1. B2 CuZn: r²SCAN N(E) within ~0.4 eV of E_F 0.235 states/eV per atom
2. η2-AlCu [C2/m]: r²SCAN N(E) within ~0.4 eV of E_F 0.184 states/eV per atom
3. HfMoSe3Te [P3m1], Cr substituting for Mo, 1 in 4: vdW-DF (remark: doubtful) N(E) within ~0.4 eV of E_F 0.462 states/eV per atom
4. tungsten molybdenum rhenium sulfide (W2MoReS8) [Pmm2], tantalum substituting for tungsten (site 1 of 2), site fraction 1/4: PBE+D3(BJ) N(E) within ~0.4 eV of E_F 0.131 states/eV per atom
5. Ti4CoAl7 intermetallic [Pmmm], zinc substituting for aluminum (site 2 of 5), with 14.3% zinc: DFT-LDA (remark: not the ground state) N(E) within ~0.4 eV of E_F 0.724 states/eV per atom, total magnetic moment per cell 0.001 μ_B, maximum spin magnetic moment on a single atom 0.000 μ_B
6. titanium chromium molybdenum nitride (Ti4CrMoN6) [C2/m]: DFT-LDA N(E) within ~0.4 eV of E_F 0.481 states/eV per atom, degree of spin polarisation around E_F 8.54 %, maximum spin magnetic moment on a single atom 1.857 μ_B
7. calcium palladium silicide (CaPd2Si2) [I4/mmm]: r²SCAN N(E) within ~0.4 eV of E_F 0.487 states/eV per atom
8. C15 CaAl2 [Fd-3m], Zr substituting for Ca, 25% Zr: GGA-PBE N(E) within ~0.4 eV of E_F 0.470 states/eV per atom